DFT results

Task: estimate the DFT-r2SCAN result for LaCu2Al10 (space group Fmmm).
Answer: shear modulus 43 GPa and Young's modulus 112 GPa

Task: estimate the DFT-r2SCAN result for H1 Mo5 Ta1 Te8 (100) (space group P$\bar{1}$, triclinic).
Answer: E$_{surf}$ 0.29 J/m²